DFT results

compound & symmetry & theory & lowest principal resistivity ρ_min at 300 K (phonon scattering only) [μΩ-cm] & electrical resistivity anisotropy ratio (max/min) & resistivity due to phonon scattering at 77 K, calculated with Ziman's formula [μΩ-cm] & temperature coefficient of resistivity (TCR) due to electron-phonon scattering at 300 K [% per K] & Drude scattering time τ at 300 K [fs] & plasma frequency (PBEsol) [eV] \\
\hline
Sc2OsAg2 & I4/mmm & DFT (PBEsol) & 9.31 & 2.31 & 2.40 & 0.364 & 20.4 & 4.00 \\